1. HfO2 (P21/c), baddeleyite structure, axes a < b < c, β = 100°, in compression along [001], other stresses relaxed: DFT (r2SCAN) Hf-O bond length (most elongated or least shortened bond) under a compressive strain of 10% 2.100 Å, Hf-O bond length (most elongated or least shortened bond) under a compressive strain of 12% 2.107 Å, Hf-O bond length (most elongated or least shortened bond) under a compressive strain of 14% 2.115 Å, Hf-O bond length (most elongated or least shortened bond) under a compressive strain of 16% 2.127 Å, Hf-O bond length (most elongated or least shortened bond) under a compressive strain of 16.5% 2.132 Å, Hf-O bond length (most elongated or least shortened bond) under a compressive strain of 17% 2.137 Å